Simulation summary

r2SCAN+rVV10 gives AsTeS$_{5}$ [P1] an elastic shear modulus of 5 GPa and an elastic modulus of 13 GPa. r²SCAN predicts that Mg$_{3}$Ag$_{6}$Ga intermetallic [P2$_{1}$/m] has an elastic shear modulus of 19 GPa and an elastic modulus of 53 GPa. r2SCAN+rVV10 gives GdFeO3-type TbVO$_{3}$ an elastic shear modulus of 84 GPa and an elastic modulus of 222 GPa. r²SCAN gives Al$_{2}$TeSe$_{2}$ [Cc] an elastic shear modulus of 20 GPa and an elastic modulus of 49 GPa. r²SCAN gives potassium zirconium telluride (KZr$_{12}$Te$_{16}$) [P-1] an elastic shear modulus of 29 GPa and an elastic modulus of 72 GPa. r2SCAN+rVV10 gives SrMg$_{6}$Zn$_{3}$ intermetallic [P2$_{1}$/m] an elastic shear modulus of 24 GPa and an elastic modulus of 60 GPa. r2SCAN+rVV10 gives Cu$_{2}$SiTe$_{3}$ [Imm2] an elastic shear modulus of 28 GPa and an elastic modulus of 72 GPa. r2SCAN+rVV10 predicts that Ag2InAlSe4 [I-4] has an elastic shear modulus of 14 GPa and an elastic modulus of 38 GPa.